Calculated properties

## quartz (SiO2) (P3221, No. 154), ε_biax = +2.4% in the (0001) plane
PBEsol results
strain energy Es: 2.496 meV per atom
average of the two in-plane principal stresses (tension taken as positive): 1.641 GPa

## GaInCu2O4 (P-3m1, No. 164), +2% axial strain along [0001] at fixed cross-section
MACE-MPA-0 (machine-learned potential) results
strain energy Es: 5.266 meV per atom
stress along the uniaxial loading direction (positive for tension): 6.372 GPa

## cubic ReO3 (Pm-3m, No. 221), under biaxial strain of +1.5% in the (110) plane, other dimensions fixed
PET-OMat-S (machine-learned potential) results
strain energy Es: 9.919 meV per atom
average of the two in-plane principal stresses (tension taken as positive): 7.533 GPa

## PbMg (P4/mmm, No. 123), ε_biax = +2.4% in the (001) plane
SevenNet-0 (machine-learned potential) results
remark: doubtful: it relaxed to a cell whose proportions differ from the given one's by over 8%
strain energy Es: 1.488 meV per atom
average of the two in-plane principal stresses (tension taken as positive): 0.296 GPa